First-principles data

formula & space group & system & method & adsorption energy of whole H2S by a learned potential, which relaxed the structures [eV] \\
\hline
AgHgSe & C2/m, no. 12 & (201) face & PET-MAD & -0.40 \\
LaNi₂Ga₅ & Immm, no. 71 & (103) face & PET-MAD & -0.94 \\